Computed values

Within r2SCAN, CaCuSn2 (Cmcm) is found to have a Cu quadrupolar coupling magnitude of 8.02 MHz and a highest zero-field quadrupole resonance frequency of the Cu nuclei of 4.06 MHz.